Cl substituting for Co at the Σ3 (112)[1-10] symmetric tilt grain boundary in fluorite CoSi2, substituting for Co 2.0 Å from the boundary plane, one solute atom per 1.04 nm² / DFT-r2SCAN (remark: not checked against measurements) / E_seg relative to a substitutional site in bulk CoSi2 (negative if bound): 0.15 eV
Al substituting for Co at the coincidence interface of Si-terminated CoSi2(111) with Ru(0001), substituting on the most compressed Co site, one solute atom per 0.86 nm², matched at 7:13 surface cells, rotated by 5.2°, Ru strained by 2% and 2% / DFT-r2SCAN (remark: not checked against measurements; an idealized interface, with no sites tried inside the Ru; the solute relaxes over 1 Å off that site) / E_seg relative to a substitutional site in bulk CoSi2 (negative if bound): -0.80 eV
Co substituting for Si at the coincidence interface of Si-terminated CoSi2(111) with bcc Ta(110), substituting on the most open Si site, one antisite atom per 1.22 nm², matched at 5:8 surface cells, rotated by 24.7°, Ta strained by 0.5% and -1.5% / DFT-r2SCAN (remark: not checked against measurements; an idealized interface, with no sites tried inside the Ta; the antisite atom relaxes over 1 Å off that site) / E_seg relative to a substitutional site in bulk CoSi2 (negative if bound): -0.87 eV
As-for-Si substitution at the β-Si3N4(0001)/Si-terminated CoSi2(111) CSL interface, one solute per 0.49 nm² of interface, lattice-matched at 4:1 surface cells with a 0° twist, mismatch strain of -1.2% and -1.2% taken up by Si3N4 / RPBE (remark: not checked against measurements; an idealized interface, with no sites tried inside the Si3N4) / segregation energy at the most stable site, relative to a substitutional site in bulk CoSi2 (negative = favorable segregation): -0.11 eV
Co-for-Si substitution at the Si-terminated CoSi2(111)/N-terminated TaN(0001) (WC-type) CSL interface, antisite replacing Si, d = 2.5 Å from the interface plane, antisite density 1/0.86 nm⁻², coincidence cell 7:12, twist 10.9°, ε(TaN) = -2.2%, -2.2% / DFT-r2SCAN (remark: not checked against measurements; an idealized interface, with no sites tried inside the TaN; a lower structure may exist; the clean interface may be only metastable) / E_seg relative to a substitutional site in bulk CoSi2 (negative if bound): -0.45 eV
B incorporated on the Si sublattice at the CoSi2/3C-SiC coincidence interface (both crystals (111)-oriented and Si-terminated), substituting on the most compressed Si site, one solute atom per 1.10 nm², matched at 9:13 surface cells, rotated by 13.9°, SiC strained by 1.5% and 1.5% / DFT-r2SCAN (remark: not checked against measurements; an idealized interface, with no sites tried inside the SiC) / E_seg relative to a substitutional site in bulk CoSi2 (negative if bound): -0.02 eV
S substituting for Co at the coincidence interface of Si-terminated CoSi2(111) with two sheets of graphene, substituting for Co 0.9 Å from the interface plane, one solute atom per 1.10 nm², matched at 3:7 surface cells, rotated by 10.9°, graphene strained by 0.1% and 0.1% / r²SCAN+rVV10 (remark: not checked against measurements; an idealized interface, with no sites tried inside the graphene; the solute relaxes over 1 Å off that site) / E_seg relative to a substitutional site in bulk CoSi2 (negative if bound): -1.80 eV
atom of aluminum in place of silicon at the coincidence boundary between (0001)-oriented titanium and the Si-terminated (111) face of CoSi2, Γ = 1/0.86 atoms/nm², 7:12 interface supercell, twisted by 10.9°, Ti lattice strained -2.2% and -2.2% / DFT-r2SCAN (remark: not checked against measurements; an idealized interface, with no sites tried inside the Ti; the partner has distorted; the host has moments that may be an artifact; the interface was relaxed in a higher electronic state) / segregation energy at the most stable site, relative to a substitutional site in bulk CoSi2 (negative = favorable segregation): -0.36 eV